DFT results

zinc-blende carborundum, Mn atom occupying a C lattice site, charge state +1, 2 unpaired electrons, off-site Mn resembling a vacancy-interstitial pair, free-carrier scattering neglected, defect concentration 1 × 10²⁰ cm⁻³
functional: PBEsol (partly with r2SCAN force constants) + T-matrix and Boltzmann transport
remark: the same calculation in r2SCAN missed its lab check on dopants that give free carriers; the defect's scattering is probably a little low; leaves out scattering by the defect's spin or reorientation; may not be converged in the phonon mesh; from a small supercell, whose images affect the defect strongly
lattice thermal conductivity (T = 300 K, boundary mean free path Λ_b = 20 nm): 25.5 W m⁻¹ K⁻¹
lattice thermal conductivity (T = 300 K, boundary mean free path Λ_b = 100 nm): 48.3 W m⁻¹ K⁻¹
lattice thermal conductivity (T = 300 K, boundary mean free path Λ_b = 1000 nm): 73.2 W m⁻¹ K⁻¹